amorphous Al$_{2}$O$_{3}$ with a surface fluorine density of 7.2 nm⁻², Ti atom (bonded to 4 Cl, and to O of the surface) of intact adsorbed TiCl4, coverage 0.90 per nm² by HSE06 ΔSCF on r2SCAN+rVV10 geometries (remark: not checked against measurements; one small patch, and a learned potential made the glass; the surface is metastable, as it has a lower form; partly dissociated, with a bond stretched by over 18%; a bond of the surface opens; less sure, as electrons probably drifted into a level that the hole pulls down; less sure for a transition metal in a compound) -> ΔE$_{B}$(Ti 2p3/2) relative to Ti bound to 4 Cl in TiCl$_{4}$(g) -0.61 eV
α-GaN, boron substitutional on gallium, charge 0, C3v symmetry, local vibrational mode: the 2nd highest of 4, degenerate by PBEsol at r2SCAN's lattice (remark: may lie within the host's longitudinal optical band) -> harmonic frequency 741 1/cm